DFT results

[DD-PBE0 on HSE06 geometries] monoclinic ZrO₂ [P2₁/c], N_O–Ta_Zr, charge -1, spin 1/2, on the O site with 4 Zr at a mean 2.21 Å, about C1 symmetry, nucleus: Zr with 7 O at 2.05 to 2.29 Å, 3.48 Å from the atom with the most spin (remark: hardly checked against measurements for such a metal; the isotropic part lacks core polarization): ⁹¹Zr anisotropic hyperfine coupling constant b (A∥ = a + 2b) = 0.55 MHz